Task: estimate the optB88-vdW//rev-vdW-DF2 result for the dissociation of adsorbed CN into C and N adatoms on Mo(321) with 9.0 preadsorbed C atoms per nm² (1.11 nm² of surface per periodic cell) (remark: not checked against measurements; the surface itself rearranges; the search may have missed a lower arrangement of the layer; may include a further rebuilding of the surface).
Answer: surface reaction energy ΔE, each adsorbate in its own cell -0.52 eV

Task: estimate the RPBE//rev-vdW-DF2 result for Al(C2H5)Cl* dissociating to Al(C2H5)* + Cl* on Al/Cu-terminated θ-CuAl2(101) (remark: this method puts whole depositions too far uphill).
Answer: surface reaction energy ΔE, each adsorbate in its own cell -0.07 eV

Task: estimate the rev-vdW-DF2 result for the reaction Ir(acac)(CO)2* + O* → Ir(acac)(CO)* + CO2* on Ir(100) (acac: acetylacetonate) (remark: this method puts whole depositions too far uphill).
Answer: surface reaction energy ΔE, each adsorbate in its own cell 0.13 eV

Task: estimate the optB88-vdW//rev-vdW-DF2 result for dissociation of H from adsorbed BHOC(CH3)(CHC(CH3)(O)), leaving BOC(CH3)(CHC(CH3)(O))* with H* also adsorbed, at Pt(111) (remark: not checked against measurements).
Answer: surface reaction energy ΔE, each adsorbate in its own cell -0.48 eV

Task: estimate the rev-vdW-DF2 result for Al(CH3)3_ad → Al(CH3)2_ad + CH3_ad on F-precovered RuAl(100) (Al-term., 14.9 F_ad/nm²) (1.07 nm² of surface per periodic cell) (remark: this method puts whole depositions too far uphill; the surface itself rearranges).
Answer: surface reaction energy ΔE, each adsorbate in its own cell -0.66 eV

Q: What does RPBE//r2SCAN+rVV10 give for the reaction PCl2* → PCl* + Cl* (decomposition of an adsorbed fragment; the group's Cl moves to a surface Ge atom that is two bonds from its site, and its P atom bonds to a surface Ge atom that is bonded to its site) at neighbouring atoms of two dimers in one row (Ge-PCl2 and Ge-Cl) on otherwise clean Ge(001)-(2×1) surface (cell cross-section 2.56 nm² parallel to the surface) (remark: not checked against measurements)?
A: The reaction energy is -0.32 eV.

Q: What does RPBE//rev-vdW-DF2 give for the splitting of adsorbed Hf(CH3) into adsorbed Hf(CH2) and one hydrogen adatom on the silicon-terminated (210) face of HfSi (axis lengths b < c < a) (remark: this method puts whole depositions too far uphill)?
A: The surface reaction energy ΔE, each adsorbate in its own cell is 0.59 eV.

Task: estimate the r2SCAN+rVV10 result for the reaction Zn(C2H5)2(g) → ZnC2H5* + C2H5* (dissociative adsorption; ZnC2H5 goes to the Ga rest atom and C2H5 to the Ga adatom) at an adatom and the nearest rest atom (bare Ga and bare Ga) on clean GaN(0001)-(2×2) with Ga adatoms (cell cross-section 1.05 nm² parallel to the surface) (remark: not checked against measurements; one fragment hasn't reached its own site; other bonds change too).
Answer: overall reaction energy, from the separated reactants to the product -2.15 eV